First-principles data

Compound & Space group & Theory & Volume [Å³ per atom] \\
\hline
Ba2ScAsO6 & Fm-3m & DFT-r2SCAN & 12.8 \\
Y2Ni2Zn15 & R-3m & DFT-r2SCAN & 15.0 \\
MnPd9Ag2 & P4/mmm & DFT-r2SCAN & 15.2 \\
Na3AcBi2Te6 & C2/m & r2SCAN+rVV10 & 33.7 \\
CrAlSi & Fdd2 & DFT-r2SCAN & 12.7 \\
Sr2PdAg3Sn4 & P-4m2 & DFT-r2SCAN & 25.0 \\
Pd12PtSb3 & P4/mmm & DFT-r2SCAN & 15.9 \\
VRuSi & Ima2 & DFT-r2SCAN & 13.4 \\
KNiRhF5 & Imma & r2SCAN+U & 13.9 \\
Cs2AgScF6 & Fm-3m & DFT-r2SCAN & 18.1 \\
Ti2Mn & I4/mcm & DFT-r2SCAN & 16.3 \\
La2NpPuN6 & P2_1/c & DFT-r2SCAN & 15.0 \\
HoReB4 & Pbam & DFT-r2SCAN & 10.2 \\
Mg14MnZn & P-6m2 & DFT-r2SCAN & 21.3 \\
HfTaNb4 & C2/m & DFT-r2SCAN & 18.6 \\
ordered PtZn2Ga0.5Al0.5 & P-6m2 & DFT-r2SCAN & 15.5 \\
SrTcN3 & C2/c & DFT-r2SCAN & 16.6 \\
BaAg3S3 & P6_3/m & r2SCAN+rVV10 & 25.4 \\
Na3Y2USe6 & C2/m & r2SCAN+rVV10 & 25.7 \\
NpPu2F8 & C2/m & DFT-r2SCAN & 13.8 \\
Ca2Cu2Zn & C2/c & DFT-r2SCAN & 20.6 \\
BaMn2N3 & Cmcm & DFT-r2SCAN & 15.6 \\
Sc2Zr2O7 & C2/m & DFT-r2SCAN & 14.7 \\
CuPtO4 & I4_1md & DFT-r2SCAN & 10.2 \\